## Li2Co12Ni7 intermetallic (P2/m)
DFT (r2SCAN) results
D_calc: 8.34 g/cm3
energy relative to the most stable decomposition products: 36 meV per atom
cohesive energy: 4.39 eV atom⁻¹
density of states at the Fermi energy: 0.72 per eV per atom

## Hf6N (R-3), (0001) surface
DFT (r2SCAN) results
workfunction: 4.47 eV

## (10-11) ternary skutterudite Rh2Ge3Se3 surface (R-3)
r2SCAN+rVV10 results
workfunction: 4.85 eV

## Na3SbTe3 (P213)
r2SCAN+rVV10 results
V/N: 30.9 A^3/atom

## CsGaTiGeO6 (C2)
DFT (r2SCAN) results
self-trapping energy EST for electrons: 0.83 eV
electron polaron level below the CBM: 2.21 eV
small electron polaron binding energy on a metal or metalloid site: 0.83 eV

## Mn5Ge2 (Ibam)
DFT (r2SCAN) results
elastic shear modulus: 53 GPa
Young's modulus (Y): 100 GPa

## zinc indium iodide (ZnInI3) (Pmma)
r2SCAN+rVV10 results
formation energy per atom: -0.58 eV atom⁻¹

## Pt6SnBi (P4mm)
DFT (r2SCAN) results
calculated E_gap: 0.00 eV